Mo (space group Im-3m), ordered alloy formed by replacing 1 out of every 16 Mo atoms with Zn, Mo15Zn (Pm-3m), neutral cell, [100] uniaxial tension with lateral and shear stresses relaxed; r2SCAN (remark: not checked against measurements; earlier instabilities weren't tested); ideal strength in tension (first peak of the true stress vs. strain curve): 25.4 GPa; ε_eng at peak tensile stress: 12.5 %; relative change in theoretical tensile strength σ_th vs. the pure host: -19.4 %